Relaxed structures from a DFT study of the reaction Mg-O-H* + ZnEt2 → Mg-O-ZnEt* + C2H6 (next cycle's ligand exchange; following O-H* + MgCp2 → O-Mg(C5H5)* + CpH and then O-Mg(C5H5)* + H2O → O-Mg(OH)* + CpH; the grafted Mg is bonded to two O and one OH of the surface) on α-cristobalite SiO2(101) with 4.9 single silanols per nm²

They can include metastable forms, forms that only their symmetry keeps from distorting, and reference structures, such as a clean host or a free molecule. Many lattices were held, and may come from another functional. Learned potentials proposed many of the starting structures, and made any amorphous part.

A slab (2 C, 20 H, 1 Mg, 65 O, 32 Si and 1 Zn atoms), relaxed in r2SCAN+rVV10 with the first 40 atoms held:
121
Lattice="12.8567 0 0 -2.0524 12.6918 0 0 0 27.5" pbc="T T F"
H 7.08 2.814 6
H 3.353 5.987 6
H -0.375 9.16 6
H 8.755 12.333 6
H 1.73 0.184 6.474
H 10.859 3.357 6.474
H 7.132 6.53 6.474
H 3.405 9.703 6.474
O 5.86 1.102 7.332
O 2.133 4.275 7.332
O 11.262 7.448 7.332
O 7.535 10.621 7.332
Si 6.589 2.542 7.355
Si 2.862 5.715 7.355
Si -0.866 8.888 7.355
Si 8.264 12.061 7.355
Si 2.254 0.295 7.843
O 9.267 0.518 7.773
Si 11.383 3.467 7.843
O 5.539 3.691 7.773
Si 7.656 6.64 7.843
O 1.812 6.864 7.773
Si 3.929 9.813 7.843
O 10.941 10.037 7.773
O 0 2.816 7.898
O 9.129 5.989 7.898
O 5.402 9.162 7.898
O 1.675 12.335 7.898
Si 5.232 0.017 8.345
O 2.383 1.84 8.29
Si 1.505 3.19 8.345
O 11.512 5.013 8.29
Si 10.634 6.363 8.345
O 7.785 8.186 8.29
Si 6.907 9.536 8.345
O 4.058 11.358 8.29
O 7.806 2.577 8.414
O 4.078 5.75 8.414
O 0.351 8.923 8.414
O 9.481 12.096 8.414
Si 9.11 1.722 8.847
O 10.406 2.681 8.865
Si 5.379 4.896 8.854
O 6.681 5.851 8.862
Si 1.649 8.065 8.856
O 2.955 9.019 8.863
Si 10.778 11.235 8.855
O -0.777 12.193 8.863
O 5.286 0.614 9.85
O 1.506 3.807 9.836
O 10.639 7.011 9.821
O 6.915 10.197 9.816
O 10.557 10.644 10.341
O 8.939 1.144 10.35
O 5.201 4.342 10.358
O 1.449 7.49 10.351
Si 4.472 0.435 11.228
O 9.102 5.414 11.236
O 5.387 8.571 11.211
Si 6.205 9.963 11.235
O 1.589 11.749 11.224
O -0.052 2.22 11.262
Si 0.813 3.597 11.277
Si 9.935 6.806 11.251
O 3.589 1.748 11.495
O 5.183 11.194 11.537
O -0.169 4.851 11.576
O 8.934 8.036 11.561
Si 9.35 1.427 11.89
Si 5.602 4.595 11.908
Si 1.875 7.769 11.893
Si 11.018 10.881 11.88
O 9.451 2.997 12.224
O 7.069 3.989 12.224
O 3.342 7.152 12.182
O 1.992 9.336 12.22
O -0.391 10.252 12.151
O -1.748 12.461 12.195
O 10.783 0.805 12.277
O 5.731 6.173 12.255
Si 12.362 1.15 12.407
O 1.938 3.565 12.433
Si 8.622 4.374 12.388
O 11.078 6.796 12.394
Si 4.886 7.542 12.373
O 7.34 9.993 12.385
Si 1.146 10.713 12.445
O 5.571 0.359 12.488
Si -0.431 5.959 12.729
Si 8.676 9.135 12.725
Si 4.962 12.299 12.677
O 8.189 0.705 12.787
Si 3.31 2.749 12.78
O 4.519 3.849 12.83
O 0.812 6.985 12.836
O 9.928 10.146 12.836
O 5.142 8.278 13.814
O 1.436 11.374 13.842
O -0.163 1.775 13.875
O 8.912 5.034 13.853
H 0.775 1.745 14.125
O 3.189 1.896 14.103
H 9.841 5.018 14.135
O -0.788 5.218 14.141
H 6.061 8.255 14.123
O 8.306 8.385 14.126
H 4.762 10.623 14.2
O 4.888 11.585 14.161
H -0.343 4.384 14.329
H 8.688 7.513 14.28
Mg 4.221 0.32 14.375
H 9.686 2.249 14.97
H 7.687 12.439 15.45
O 5.578 0.769 15.716
Zn 7.397 0.375 15.804
C 9.875 1.852 15.971
H 10.961 1.838 16.104
C 9.281 0.452 16.154
H 5.359 1.598 16.154
H 9.46 2.569 16.685
H 9.489 0.072 17.159

A slab (2 C, 20 H, 1 Mg, 65 O, 32 Si and 1 Zn atoms), relaxed in r2SCAN+rVV10 with the first 40 atoms held:
121
Lattice="12.8567 0 0 -2.0524 12.6918 0 0 0 27.5" pbc="T T F"
H 7.08 2.814 6
H 3.353 5.987 6
H -0.375 9.16 6
H 8.755 12.333 6
H 1.73 0.184 6.474
H 10.859 3.357 6.474
H 7.132 6.53 6.474
H 3.405 9.703 6.474
O 5.86 1.102 7.332
O 2.133 4.275 7.332
O 11.262 7.448 7.332
O 7.535 10.621 7.332
Si 6.589 2.542 7.355
Si 2.862 5.715 7.355
Si -0.866 8.888 7.355
Si 8.264 12.061 7.355
Si 2.254 0.295 7.843
O 9.267 0.518 7.773
Si 11.383 3.467 7.843
O 5.539 3.691 7.773
Si 7.656 6.64 7.843
O 1.812 6.864 7.773
Si 3.929 9.813 7.843
O 10.941 10.037 7.773
O 0 2.816 7.898
O 9.129 5.989 7.898
O 5.402 9.162 7.898
O 1.675 12.335 7.898
Si 5.232 0.017 8.345
O 2.383 1.84 8.29
Si 1.505 3.19 8.345
O 11.512 5.013 8.29
Si 10.634 6.363 8.345
O 7.785 8.186 8.29
Si 6.907 9.536 8.345
O 4.058 11.358 8.29
O 7.806 2.577 8.414
O 4.078 5.75 8.414
O 0.351 8.923 8.414
O 9.481 12.096 8.414
Si 9.108 1.722 8.849
O 10.407 2.678 8.866
Si 5.38 4.897 8.854
O 6.682 5.851 8.862
Si 1.649 8.066 8.856
O 2.955 9.019 8.864
Si 10.777 11.235 8.856
O -0.777 12.192 8.863
O 1.507 3.8 9.84
O 10.646 7.01 9.82
O 6.927 10.197 9.814
O 5.284 0.609 9.853
O 10.547 10.651 10.343
O 8.923 1.153 10.355
O 5.2 4.352 10.361
O 1.448 7.492 10.351
Si 4.477 0.421 11.235
O 9.121 5.388 11.223
Si 9.94 6.789 11.246
O 5.383 8.565 11.186
Si 6.208 9.955 11.225
O 1.59 11.737 11.225
O -0.04 2.195 11.261
Si 0.817 3.578 11.281
O 3.597 1.734 11.513
O 5.188 11.187 11.519
O -0.171 4.826 11.583
O 8.927 8.011 11.552
Si 9.337 1.415 11.897
Si 5.6 4.603 11.912
Si 1.871 7.765 11.895
Si 11.008 10.867 11.886
O -0.399 10.237 12.137
O 7.069 3.998 12.224
O 3.342 7.154 12.182
O 1.985 9.329 12.234
O -1.759 12.443 12.229
O 10.777 0.791 12.257
O 9.437 2.981 12.257
O 5.728 6.18 12.27
Si 12.353 1.138 12.408
O 1.94 3.547 12.44
Si 8.623 4.371 12.389
O 11.082 6.784 12.389
Si 4.884 7.551 12.362
O 7.336 9.968 12.381
Si 1.134 10.706 12.445
O 5.574 0.336 12.497
Si -0.431 5.943 12.728
Si 8.67 9.106 12.72
Si 4.962 12.272 12.679
O 8.194 0.672 12.8
Si 3.318 2.743 12.793
O 4.518 3.853 12.83
O 0.814 6.967 12.832
O 9.921 10.117 12.835
O 8.913 5.062 13.84
O 5.15 8.322 13.788
O 1.4 11.374 13.843
O -0.205 1.783 13.876
O 3.21 1.903 14.125
H 9.842 5.049 14.122
O -0.788 5.209 14.143
H 6.063 8.259 14.111
O 8.303 8.333 14.111
H 4.848 10.514 14.103
O 4.872 11.488 14.13
H 0.724 1.746 14.153
H 8.639 7.433 14.216
H -0.369 4.357 14.314
Mg 4.207 0.306 14.381
H 7.973 12.111 14.638
H 7.503 10.585 15.379
C 7.899 11.582 15.592
O 5.588 0.649 15.721
H 8.92 11.448 15.965
Zn 5.252 12.65 15.962
H 5.444 1.478 16.188
C 7.033 12.335 16.604
H 9.53 0.614 16.846
H 6.973 11.785 17.55

A slab (2 C, 20 H, 1 Mg, 65 O, 32 Si and 1 Zn atoms), relaxed in r2SCAN+rVV10 with the first 40 atoms held:
121
Lattice="12.8567 0 0 -2.0524 12.6918 0 0 0 27.5" pbc="T T F"
H 7.08 2.814 6
H 3.353 5.987 6
H -0.375 9.16 6
H 8.755 12.333 6
H 1.73 0.184 6.474
H 10.859 3.357 6.474
H 7.132 6.53 6.474
H 3.405 9.703 6.474
O 5.86 1.102 7.332
O 2.133 4.275 7.332
O 11.262 7.448 7.332
O 7.535 10.621 7.332
Si 6.589 2.542 7.355
Si 2.862 5.715 7.355
Si -0.866 8.888 7.355
Si 8.264 12.061 7.355
Si 2.254 0.294 7.843
O 9.266 0.518 7.774
Si 11.383 3.467 7.843
O 5.539 3.691 7.774
Si 7.656 6.64 7.843
O 1.812 6.864 7.774
Si 3.929 9.813 7.843
O 10.942 10.037 7.774
O 0 2.816 7.898
O 9.129 5.989 7.898
O 5.402 9.162 7.898
O 1.675 12.335 7.898
Si 5.232 0.017 8.345
O 2.383 1.84 8.29
Si 1.505 3.19 8.345
O 11.512 5.013 8.29
Si 10.634 6.363 8.345
O 7.785 8.186 8.29
Si 6.907 9.536 8.345
O 4.058 11.358 8.29
O 7.806 2.577 8.414
O 4.078 5.75 8.414
O 0.351 8.923 8.414
O 9.48 12.096 8.414
Si 9.111 1.722 8.848
O 10.407 2.68 8.867
Si 5.378 4.894 8.858
O 6.68 5.85 8.865
Si 1.649 8.063 8.854
O 2.953 9.019 8.864
Si 10.779 11.235 8.857
O -0.777 12.194 8.863
O 1.506 3.85 9.81
O 10.646 7.016 9.819
O 6.94 10.182 9.822
O 5.239 0.636 9.851
O 8.945 1.141 10.35
O 1.45 7.46 10.336
O 10.567 10.654 10.347
O 5.206 4.332 10.366
O 0.042 2.203 11.246
Si 0.822 3.626 11.248
O 9.135 5.395 11.227
O 5.416 8.547 11.209
Si 6.245 9.932 11.245
O 1.623 11.733 11.248
Si 4.487 0.429 11.267
Si 9.951 6.798 11.252
O 3.577 1.702 11.636
O -0.208 4.834 11.558
O 8.943 8.019 11.571
O 5.234 11.165 11.553
Si 9.407 1.406 11.88
Si 5.639 4.577 11.911
Si 1.894 7.729 11.873
Si 11.045 10.874 11.885
O 3.366 7.115 12.15
O -0.367 10.227 12.139
O 10.857 0.804 12.219
O 9.485 2.975 12.224
O 7.108 3.976 12.22
O 2.015 9.296 12.185
O -1.692 12.449 12.217
O 5.758 6.153 12.257
Si 12.43 1.15 12.399
O 1.989 3.688 12.356
Si 8.665 4.355 12.384
O 11.096 6.803 12.394
Si 4.904 7.518 12.366
O 7.367 9.963 12.406
Si 1.172 10.669 12.437
O 5.651 0.36 12.458
Si -0.427 5.944 12.722
Si 8.71 9.114 12.746
Si 5.029 12.295 12.666
O 8.293 0.64 12.798
Si 3.288 2.825 12.799
O 0.839 6.942 12.822
O 9.957 10.133 12.837
O 4.582 3.816 12.866
O 8.966 5.022 13.841
O 5.145 8.253 13.809
O -0.128 1.81 13.855
O 1.48 11.284 13.851
H 9.896 5.001 14.121
O -0.786 5.203 14.132
O 4.706 11.586 14.141
H 0.8 1.79 14.152
O 2.914 2.171 14.208
H 6.03 8.135 14.186
O 8.361 8.368 14.151
H 4.922 10.644 14.231
H -0.34 4.371 14.33
H 8.749 7.5 14.311
Mg 2.815 12.395 14.505
H 6.406 5.553 14.74
H 3.715 1.82 14.821
O 4.871 1.293 15.447
C 6.301 5.555 15.827
Zn 5.843 2.697 15.895
H 5.247 5.736 16.052
H 7.866 4.1 16.181
H 6.868 6.416 16.206
C 6.813 4.247 16.439
H 6.764 4.293 17.534

A slab (2 C, 20 H, 1 Mg, 65 O, 32 Si and 1 Zn atoms), relaxed in r2SCAN+rVV10 with the first 40 atoms held:
121
Lattice="12.8567 0 0 -2.0524 12.6918 0 0 0 27.5" pbc="T T F"
H 7.08 2.814 6
H 3.353 5.987 6
H -0.375 9.16 6
H 8.755 12.333 6
H 1.73 0.184 6.474
H 10.859 3.357 6.474
H 7.132 6.53 6.474
H 3.405 9.703 6.474
O 5.86 1.102 7.332
O 2.133 4.275 7.332
O 11.262 7.448 7.332
O 7.535 10.621 7.332
Si 6.589 2.542 7.355
Si 2.862 5.715 7.355
Si -0.866 8.888 7.355
Si 8.264 12.061 7.355
Si 2.254 0.295 7.843
O 9.267 0.518 7.773
Si 11.383 3.467 7.843
O 5.539 3.691 7.773
Si 7.656 6.64 7.843
O 1.812 6.864 7.773
Si 3.929 9.813 7.843
O 10.941 10.037 7.773
O 0 2.816 7.898
O 9.129 5.989 7.898
O 5.402 9.162 7.898
O 1.675 12.335 7.898
Si 5.232 0.017 8.345
O 2.383 1.84 8.29
Si 1.505 3.19 8.345
O 11.512 5.013 8.29
Si 10.634 6.363 8.345
O 7.785 8.186 8.29
Si 6.907 9.536 8.345
O 4.058 11.358 8.29
O 7.806 2.577 8.414
O 4.078 5.75 8.414
O 0.351 8.923 8.414
O 9.481 12.096 8.414
Si 9.107 1.722 8.847
Si 5.381 4.894 8.848
O 10.408 2.677 8.865
O 6.678 5.855 8.861
Si 1.651 8.064 8.854
O 2.952 9.023 8.865
Si 10.777 11.236 8.851
O -0.773 12.188 8.867
O 5.301 0.633 9.828
O 10.657 7.014 9.818
O 6.855 10.201 9.83
O 1.539 3.778 9.855
O 8.925 1.143 10.347
O 5.216 4.301 10.333
O 1.463 7.469 10.343
O 10.535 10.654 10.338
Si 4.486 0.458 11.199
O 9.159 5.365 11.209
O 1.654 11.736 11.213
O 0.022 2.156 11.267
Si 0.884 3.536 11.313
Si 9.975 6.764 11.252
O 5.412 8.565 11.274
Si 6.221 9.961 11.295
O 3.556 1.736 11.436
O -0.102 4.783 11.624
O 8.966 7.979 11.589
O 5.21 11.16 11.747
Si 9.388 1.401 11.876
Si 5.65 4.549 11.873
Si 1.92 7.719 11.879
Si 11.035 10.847 11.867
O -0.361 10.202 12.052
O 10.823 0.74 12.19
O 9.521 2.966 12.229
O 7.121 3.935 12.166
O 5.787 6.127 12.194
O 3.383 7.102 12.162
O 2.031 9.295 12.197
O -1.7 12.41 12.248
O 5.601 0.457 12.416
Si 12.386 1.099 12.398
Si 8.668 4.333 12.365
O 11.133 6.746 12.378
Si 4.931 7.48 12.391
O 7.412 9.969 12.388
Si 1.168 10.657 12.351
O 1.981 3.471 12.504
Si -0.381 5.917 12.746
Si 8.722 9.088 12.743
O 8.262 0.688 12.811
Si 3.392 2.679 12.787
O 4.568 3.813 12.798
O 0.86 6.95 12.833
O 9.993 10.081 12.844
Si 4.952 12.386 12.754
O 8.929 5.018 13.823
O 1.389 11.316 13.787
O -0.233 1.734 13.881
O 5.173 8.101 13.873
O 3.437 1.774 14.077
H 9.848 4.993 14.132
H 0.682 1.705 14.192
O -0.74 5.211 14.173
H 6.092 8.11 14.177
O 8.355 8.36 14.154
H 8.747 7.493 14.319
H -1.002 8.605 14.295
O 4.476 11.991 14.285
Mg 4.455 0.184 14.432
H -0.315 4.368 14.363
H 4.906 11.327 14.831
C -0.948 8.466 15.378
H -0.086 7.824 15.578
Zn 0.662 10.893 15.617
H 11.015 7.904 15.679
H 11.105 10.406 15.904
C -0.857 9.805 16.113
O 2.021 12.136 16.184
H 1.944 12.523 17.056
H -0.844 9.648 17.196
